First-principles data

Task: estimate the transition-state theory on optB88-vdW//r²SCAN+rVV10 result for the reaction MeSH → SMe* + H* (by S-H scission, opening one of the surface's Si-O bonds; MeSH = methanethiol) on amorphous SiO2 with 4.1 OH/nm² (surface cell area 1.45 nm², p = 10 Pa) (remark: r2SCAN+rVV10 missed its lab check on sticking probabilities; a lower path may exist; one patch of a glass that a learned potential made; the product can fall back, so it assumes a further step that takes 1 s; the slab has a lower form; with estimated vibrations).
Answer: log10 of the net turnover frequency in s⁻¹ at 150 °C, neglecting competing reactions -14.2, log10 of the net turnover frequency in s⁻¹ at 250 °C, neglecting competing reactions -14.0, log10 of the net turnover frequency in s⁻¹ at 350 °C, neglecting competing reactions -13.8 and log10 of the net turnover frequency in s⁻¹ at 450 °C, neglecting competing reactions -13.7